According to DFT (r2SCAN), the (1 0 0) face of cubic copper cobalt sulfide (CuCo2S4) (Fd-3m) (outermost layer Cu, subsurface 2 S) has a work function of 4.88 eV.
According to DFT (r2SCAN), the (1 0 1) face of tetragonal yttrium platinum antimonide (Y5Pt2Sb) (I4/mcm) (outermost layer Y, subsurface Y and Pt) has a work function of 2.79 eV.
According to DFT (r2SCAN), the (100) surface of HoCu4In (F-43m) (ending in 2 Cu over In) has a work function of 4.17 eV.
According to DFT (r2SCAN), the (10-11) surface of Ba4SrGa5Sn (P-6m2) (ending in BaGa over Ba) has a work function of 2.26 eV.
According to DFT (r2SCAN), the (10-10) face of hexagonal hafnium ruthenium phosphide (HfRuP) (P-62m) (outermost layer Ru, subsurface P) has a work function of 4.04 eV.
At the DFT (r2SCAN) level, the (110) surface of PrAu2In (Fm-3m) (ending in PrAu2In over PrAu2In) shows a work function of 3.50 eV.
At the DFT (r2SCAN) level, the (101) surface of Pt3Sb (I4/mmm) (ending in half a plane of Sb over Pt) shows a work function of 4.71 eV.
According to DFT (r2SCAN), the (1 0 0) face of tetragonal CaLa2Ag3 intermetallic (P4/mmm) (outermost layer a half layer of Ag, subsurface CaLa2) has a work function of 3.52 eV.